Simulation summary

Formula  Symmetry  System  Theory  Remark  Substitution energy [eV]
InGa2N3  Pmn21  Sn substituting for In, 1 in 4  r²SCAN  -  1.14
In3Ga3Se8  R-3m  Cl replacing Se (next to 2 Ga and 2 In), 1 out of 16  r²SCAN  -  -0.13
tetragonal SiS2  I-42d  Cu substituting for Si, 1 in 8  PBEsol  -  3.87
chalcopyrite zinc tin phosphide  -  N replacing P, 1 out of 16  SG4  doubtful: it includes the strain energy of another functional's geometry  1.05
Y6ZnGeN8  P-42m  Al replacing Ge, 1 out of 4  PBEsol  -  -1.02
MgTi  P4/nmm  Mn replacing Mg, 1 out of 18  r²SCAN  -  0.17
Pd9AgSn2  P4/mmm  Co replacing Pd (site 2 of 4), 1 out of 18  r2SCAN+rVV10  -  0.84
BaAuZn2Ga  I4mm  Hf replacing Ba, 1 out of 5  PBEsol  -  1.56
Pb2SeS  P4/nmm  Ag substituting for Pb (next to 1 S and 5 Se), 1 in 16  PBEsol  doubtful  1.24
Sc3Bi2Se  C2/m  Mo replacing Bi (site 2 of 3), 1 out of 12  r²SCAN  -  2.81
Zr4NiGe  I422  Sn substituting for Ge, 1 in 4  PBEsol  -  1.18
Si4C  Imm2  Bi replacing Si (site 2 of 5), 1 out of 40  LDA  doubtful: it includes the strain energy of another functional's geometry  3.30
Zr4AuGe  P4/mcc  Al replacing Ge, 1 out of 4  r²SCAN  -  1.14
MgTi2O4  R3m  N replacing O (site 4 of 4), 1 out of 16  r2SCAN+D3(BJ)  doubtful: it includes the strain energy of another functional's geometry  2.31
InTe  Fm-3m  Zr substituting for In, 1 in 16  PBEsol  -  -0.88
MgV2O4  I41/amd  Pt replacing vanadium, 1 out of 8  r²SCAN  doubtful: the reference from which the result counts may be unsound  6.24
Hf2Zr2S3Se5  Pm  Ta substituting for Zr (next to 1 S and 5 Se), 1 in 4  r2SCAN+D3(BJ)-ATM  -  2.15
HfZrSnSe6  -  Pt replacing Zr in a sheet, 1 out of 4  PET-MAD-S 1.6 (machine-learned potential)  -  3.58
YNiZn4  P-6m2  Li replacing Zn (6-fold site), 1 out of 24  PET-OMAD-S (machine-learned potential)  -  0.24
CuInSiTe4  I-4  Se replacing Te, 1 out of 20  r²SCAN  -  -0.42
TaNbSi  Fmmm  Mo replacing Ta, 1 out of 12  HSE06  -  0.59
Ca5Ir3O12  P-62m  Pb substituting for Ca (6-fold site), 1 in 10  PBEsol  -  3.80
α-tin monosulfide  -  Re replacing Sn, 1 out of 16  PBEsol  -  3.31
Mg2HgZnTe4  P-4m2  Ga replacing Zn, 1 out of 4  MS-PBEl  doubtful: it includes the strain energy of another functional's geometry  0.70